{"formula": "monoclinic PdNa2Br6", "sg": "C2/m, monoclinic", "xc": "r2SCAN+rVV10", "net moment [μB per atom]": 0.00}
{"formula": "tetragonal GaNi2Ta2", "sg": "P4/mbm, tetragonal", "xc": "r2SCAN", "net moment [μB per atom]": 0.00}
{"formula": "triclinic NaYSi2O8H4", "sg": "P1, triclinic", "xc": "r2SCAN+rVV10", "net moment [μB per atom]": 0.00}
{"formula": "chalcopyrite-type LiPN2", "xc": "PBE", "net moment [μB per atom]": 0.00}
{"formula": "orthorhombic VTiO4", "sg": "P212121, orthorhombic", "xc": "r2SCAN+U", "net moment [μB per atom]": 0.17}
{"formula": "cubic spinel Fe2CoO4", "xc": "r2SCAN+U", "net moment [μB per atom]": 1.00, "lab value": "saturation moment per atom = 0.529 μB (spinel, 0 K)"}
{"formula": "orthorhombic BeBa2As2", "sg": "Pnnm, orthorhombic", "xc": "r2SCAN+rVV10", "net moment [μB per atom]": 0.00}
{"formula": "hexagonal Fe5Ti2", "sg": "P6/mmm, hexagonal", "xc": "PBE", "net moment [μB per atom]": 1.08}
{"formula": "orthorhombic Al3CdLa2", "sg": "Pmm2, orthorhombic", "xc": "PBEsol", "net moment [μB per atom]": 0.00}
{"formula": "LiInP2Se6", "sg": "P-31c", "xc": "HSEsol", "net moment [μB per atom]": 0.00}
{"formula": "tetragonal Be12Hf", "sg": "I4/mmm, tetragonal", "xc": "r2SCAN+rVV10", "net moment [μB per atom]": 0.00}
{"formula": "Ti4VSi2B", "sg": "I4/mcm", "xc": "r2SCAN", "net moment [μB per atom]": 0.00}
{"formula": "hexagonal SbPoCl", "sg": "P63mc, hexagonal", "xc": "r2SCAN+rVV10", "net moment [μB per atom]": 0.00}
{"formula": "orthorhombic Nb2HgO6", "sg": "Pbcn, orthorhombic", "xc": "r2SCAN", "net moment [μB per atom]": 0.00}
{"formula": "LiCoO2", "sg": "Fd-3m", "xc": "HSE06", "net moment [μB per atom]": 0.00}
{"formula": "cubic CuPd6Tm", "sg": "Fm-3m, cubic", "xc": "r2SCAN", "remark": "4f moments left out", "net moment [μB per atom]": 0.00}
{"formula": "rhombohedral ZrAl2MgN4", "sg": "R3m, rhombohedral", "xc": "r2SCAN", "net moment [μB per atom]": 0.00}
{"formula": "trigonal SnLaI", "sg": "P-3m1, trigonal", "xc": "r2SCAN+rVV10", "net moment [μB per atom]": 0.00}
{"formula": "SrAuBi", "sg": "P63/mmc", "xc": "r2SCAN", "net moment [μB per atom]": 0.00}
{"formula": "orthorhombic ReNbB", "sg": "Cmcm, orthorhombic", "xc": "r2SCAN", "net moment [μB per atom]": 0.00}
{"formula": "trigonal GaCo2Fe3", "sg": "P-3m1, trigonal", "xc": "r2SCAN", "net moment [μB per atom]": 1.84}
{"formula": "tetragonal BeAuCuPd2", "sg": "P4/nmm, tetragonal", "xc": "r2SCAN", "net moment [μB per atom]": 0.00}
{"formula": "LiCu2As2", "sg": "C2/m", "xc": "r2SCAN", "net moment [μB per atom]": 0.00}
{"formula": "rhombohedral CsAsBr6", "sg": "R-3, rhombohedral", "xc": "r2SCAN", "net moment [μB per atom]": 0.00}
{"formula": "Ni10H", "sg": "P4/m", "xc": "r2SCAN", "net moment [μB per atom]": 0.63}
{"formula": "hexagonal NbLuRa2O6", "sg": "P63mc, hexagonal", "xc": "r2SCAN", "net moment [μB per atom]": 0.00}
{"formula": "Sc3AlO6", "sg": "R3", "xc": "PBE", "net moment [μB per atom]": 0.00}
{"formula": "half-Heusler IrZrAs", "sg": "F-43m, cubic", "xc": "r2SCAN", "net moment [μB per atom]": 0.00}
{"formula": "triclinic TcReTe4", "sg": "P-1, triclinic", "xc": "r2SCAN+rVV10", "net moment [μB per atom]": 0.00}
{"formula": "Na2FeCuAs2", "sg": "P-4m2", "xc": "r2SCAN", "net moment [μB per atom]": 0.00}
{"formula": "trigonal CrTl2NaCl6", "sg": "P-3m1, trigonal", "xc": "r2SCAN+U", "net moment [μB per atom]": 0.00}
{"formula": "trigonal Cd3LiKS4", "sg": "P3m1, trigonal", "xc": "HSEsol", "net moment [μB per atom]": 0.00}